Q: What does r2SCAN on HSE06 geometries give for a Se dopant on a C site in 4H-SiC (4H phase, S = 1/2 center at the C h site, net charge +1 e, local symmetry close to Cs)?
A: The net spin on all the C atoms is 0.28 electrons, the net spin on all the Se atoms is 0.02 electrons and the net spin on all the Si atoms is 0.70 electrons.